Co1 Fe1 Pt2 (space group Fm-3m); r2SCAN meta-GGA (remark: not the ground state); density of states within about 0.2 eV of the Fermi level 0.680 states/eV per atom; mean Fermi velocity 4.237 10⁵ m/s; spin polarisation near the Fermi level -60.16 %; largest spin moment on one atom 3.342 μB
B8 Fe1 Mo1 (space group C2/m); revPBE; density of states within about 0.2 eV of the Fermi level 0.100 states/eV per atom
As1 Bi1 Co1 Pd1 (space group Pmm2); revTPSS; density of states within about 0.2 eV of the Fermi level 0.739 states/eV per atom
delta-TaNi3; SCAN; density of states within about 0.2 eV of the Fermi level 0.578 states/eV per atom
AuAgSn3 (space group C2), +1.5% uniaxial strain along [100]; DFT (PBEsol); density of states within about 0.2 eV of the Fermi level 0.374 states/eV per atom; energy relative to the unstrained cell 0.656 meV/atom; uniaxial stress, positive in tension 0.508 GPa
Nb1 S2 Se2 W1, 2D form, -1% uniaxial strain along a shortest lattice vector; GFN1-xTB (tight binding); density of states within about 0.2 eV of the Fermi level 0.729 states/eV per atom; energy relative to the unstrained cell 0.598 meV/atom; uniaxial stress, positive in tension -0.747 N/m
HgS (space group P3121), at 4 GPa; DFT (PBEsol); density of states within about 0.2 eV of the Fermi level 0.392 states/eV per atom
Cl2 Mo1 N2 Ta1 (space group P-6m2); WC; density of states within about 0.2 eV of the Fermi level 0.511 states/eV per atom
Re1 S1 Se1 (space group P-6m2); DFT (PBEsol); density of states within about 0.2 eV of the Fermi level 0.825 states/eV per atom
H2 Li2 Pd1 (space group I4/mmm); DFT (PBEsol); density of states within about 0.2 eV of the Fermi level 0.091 states/eV per atom; Drude plasma energy (mean over directions) 3.374 eV; Drude plasma energy (in the basal plane) 4.059 eV; Drude plasma energy (along c) 1.090 eV; resistivity times mean free path, ρλ (mean over directions) 33.15 10⁻¹⁶ Ω m²; resistivity times mean free path, ρλ (in the basal plane) 23.04 10⁻¹⁶ Ω m²
Sb1 Si1 Ti6 (space group P-6m2), at 7.5 GPa; DFT (PBE); density of states within about 0.2 eV of the Fermi level 1.062 states/eV per atom
N2 Nb1 V1 (space group P-6m2); DFT (PBEsol); density of states within about 0.2 eV of the Fermi level 0.170 states/eV per atom; mean Fermi velocity 2.465 10⁵ m/s
Cd2SeTe (space group R-3m), +1.2% biaxial strain in the (0001) plane; DFT (PBEsol); density of states within about 0.2 eV of the Fermi level 0.348 states/eV per atom; mean Fermi velocity 4.393 10⁵ m/s; energy relative to the unstrained cell 1.860 meV/atom; mean in-plane stress, positive in tension 0.998 GPa
Hf1 Mo1 N4 Ti2 (space group P4/mmm); r2SCAN meta-GGA; density of states within about 0.2 eV of the Fermi level 0.472 states/eV per atom
Ge2 Si2 Ta1 Ti3 (space group Pmmm); DFT-LDA; density of states within about 0.2 eV of the Fermi level 0.607 states/eV per atom
Ga2 N1 P1 (space group P3m1); DFT (PBE); density of states within about 0.2 eV of the Fermi level 0.082 states/eV per atom
Sn5Si3 (space group P3m1); PBE+SOC; density of states within about 0.2 eV of the Fermi level 0.161 states/eV per atom
Mo1 Re1 Se4 (space group P-6m2), at 3 GPa; DFT-LDA; density of states within about 0.2 eV of the Fermi level 0.497 states/eV per atom
Al1 Co1 Cu1 Ti1 (space group P4mm); PW91; density of states within about 0.2 eV of the Fermi level 0.696 states/eV per atom; mean Fermi velocity 3.006 10⁵ m/s
Cu2 Ge1 Si1 Sr2 (space group Pmm2), -1% biaxial strain in the (001) plane; DFT (PBEsol); density of states within about 0.2 eV of the Fermi level 0.595 states/eV per atom; energy relative to the unstrained cell 1.328 meV/atom; mean in-plane stress, positive in tension -0.840 GPa
CoCu2Ag (space group P2/m); DFT (PBEsol); density of states within about 0.2 eV of the Fermi level 0.862 states/eV per atom; mean Fermi velocity 2.898 10⁵ m/s; spin polarisation near the Fermi level -64.05 %; largest spin moment on one atom 1.606 μB
Hf1 Ru2 Y1 (space group P4/mmm), -3.6% biaxial strain in the (001) plane, other dimensions held; DFT (PBEsol); density of states within about 0.2 eV of the Fermi level 0.380 states/eV per atom; mean Fermi velocity 7.265 10⁵ m/s
As2 Fe2 Li1 Zn1 (space group P4mm), +1% uniaxial strain along [001]; DFT (PBE); density of states within about 0.2 eV of the Fermi level 0.576 states/eV per atom; energy relative to the unstrained cell 0.766 meV/atom; uniaxial stress, positive in tension 1.463 GPa
Cr2 Hf2 N5 Nb1 (space group R3m), -2% biaxial strain in the (0001) plane; DFT-LDA; density of states within about 0.2 eV of the Fermi level 0.525 states/eV per atom; spin polarisation near the Fermi level 28.66 %; largest spin moment on one atom 1.830 μB; energy relative to the unstrained cell 12.71 meV/atom; mean in-plane stress, positive in tension -10.20 GPa
yttrium nickel borocarbide (space group I4/mmm), +3% biaxial strain in the (110) plane; DFT (PBE); density of states within about 0.2 eV of the Fermi level 0.514 states/eV per atom; energy relative to the unstrained cell 20.85 meV/atom; mean in-plane stress, positive in tension 10.37 GPa
O6 Ru1 Sr2 Ti1 (space group I4/m); LAK; density of states within about 0.2 eV of the Fermi level 0.216 states/eV per atom; spin polarisation near the Fermi level -100 %; largest spin moment on one atom 1.488 μB
Al1 Cr1 N2 W2 (space group P4mm), -1.5% biaxial strain in the (001) plane; DFT (PBE); density of states within about 0.2 eV of the Fermi level 0.616 states/eV per atom; energy relative to the unstrained cell 7.339 meV/atom; mean in-plane stress, positive in tension -6.635 GPa
As1 Ga1 P2 Sb2 (space group P3m1), on the lattice of In2GaP2As; r2SCAN meta-GGA; density of states within about 0.2 eV of the Fermi level 0.402 states/eV per atom
beta-Ti3Au (space group Pm-3n); r2SCAN meta-GGA (remark: doubtful: the average over energy may be far from the value at the Fermi level itself, and can even change the other way); density of states within about 0.2 eV of the Fermi level 0.899 states/eV per atom
Ni5Al3 (space group Cmmm); DFT (PBEsol); density of states within about 0.2 eV of the Fermi level 0.472 states/eV per atom
Nb1 Re1 S4 (space group P-6m2); DFT (PBE); density of states within about 0.2 eV of the Fermi level 0.755 states/eV per atom
Cd1 S1 Se1 Sn1 (space group P4/mmm), at 4 GPa; DFT (PBE); density of states within about 0.2 eV of the Fermi level 0.183 states/eV per atom; mean Fermi velocity 7.469 10⁵ m/s